Computed values

HSE06 predicts that trigonal Cs₂F₆Fe (P-3m1, no. 164) (ferromagnetic (10-10) planes stacked antiferromagnetically) has a net magnetization of 0.11 μB per atom. r2SCAN gives RhCo5Ni4 (P3m1) a net magnetization of 1.27 μB per atom. PBEsol predicts that trigonal Ba₃FeO₉Ta₂ (P-3m1, no. 164) (+3% (0001) biaxial strain, out-of-plane dimension fixed) has a net magnetization of 0.27 μB per atom. PBEsol predicts that PdCo3 (P-6m2) has a net magnetization of 1.33 μB per atom.